{"compound": "Nb2Zr2CN3", "space_group": "P4mm, #99", "method": "PBEsol", "density of states N(E) averaged over approximately E_F ± 0.2 eV [states/eV per atom]": 0.344}
{"compound": "InTeS", "space_group": "Cmcm, #63", "method": "TM", "density of states N(E) averaged over approximately E_F ± 0.2 eV [states/eV per atom]": 0.220}
{"compound": "VTi2Si2", "space_group": "P4/mbm, #127", "method": "LDA", "density of states N(E) averaged over approximately E_F ± 0.2 eV [states/eV per atom]": 0.535}
{"compound": "Al5TiY4", "space_group": "P4/mmm, #123", "method": "r²SCAN+rVV10", "density of states N(E) averaged over approximately E_F ± 0.2 eV [states/eV per atom]": 0.338, "spin polarization near E_F [%]": -9.58, "largest on-site spin moment [μB]": 0.963}